First-principles data

TaWSi₄ (C2/m), Bi atom occupying a Si lattice site (next to 5 Si, 4 Ta and 1 W), site fraction 1/24; r²SCAN+SOC; ΔE_sub: 3.62 eV
ScFeCo₂Sb₂(010) surface (Pmn2₁), 8.2 Å thick layer; HISS (remark: doubtful); work function φ: 3.53 eV
MgY2HfO6 (R3), neutral Mg vacancy, 40-atom cell; r²SCAN; average outward displacement of the defect's nearest neighbors: 0.162 Å; displacement d_max of the most displaced host atom: 0.363 Å
NiB (Cmcm); optB88-vdW; electronic DOS in a window of about ±0.4 eV centered on the Fermi energy: 0.313 states/eV per atom